First-principles data

1. B3 aluminium arsenide, -2% biaxial strain in the (001) plane: GGA-PBE energy relative to the unstrained cell 6.612 meV/atom, mean in-plane stress, positive in tension -2.274 GPa
2. CuAl (P-6m2), +0.8% biaxial strain in the (0001) plane: EAM (force field) (remark: doubtful: it relaxed to a cell whose proportions differ from the given one's by over 8%) energy relative to the unstrained cell 0.865 meV/atom, mean in-plane stress, positive in tension 1.207 GPa